gaseous BCl(NEtMe)⁻, singlet, anion of: chloro(ethylmethylamido)boron / ωB97X-D3(BJ) / B–Cl interatomic distance 1.969 Å / B–N interatomic distance 1.439 Å / Cl–B–N angle 107 °
transition state for the gas-phase addition reaction MoOF4 + BCl3 → Mo(BCl2O)ClF4, reaction step 2 of 2 on the singlet potential energy surface / ωB97X-D3(BJ) / B-Cl bond length (bond that breaks during the reaction) 2.29 Å / boron-chlorine bond order from Mayer analysis for the bond that the reaction breaks 0.39 / Mo-Cl bond distance (bond that forms during the reaction) 2.41 Å / Mayer bond order of the Mo–Cl bond formed in the reaction 0.88 / B-O bond distance (bond that forms during the reaction) 1.45 Å / Mayer bond order of the B–O bond formed in the reaction 0.88